At the rVV10 level, selenium-site arsenic in TeSeF (No. 2) (1 in every 12 substituted) shows a lattice constant a of 3.760 Å, a lattice constant b of 6.051 Å, a lattice constant c of 6.968 Å, a mean distance from the doped site to its 2 nearest neighbours of 2.694 Å and a change in volume per atom of 0.238 %.
According to PBEsol, magnesium-site zinc in MgCoAs (No. 62) (1 in every 8 substituted) has a lattice constant a of 6.397 Å, a lattice constant b of 3.955 Å, a lattice constant c of 6.756 Å, a mean distance from the doped site to its 16 nearest neighbours of 2.938 Å and a change in volume per atom of -0.481 %.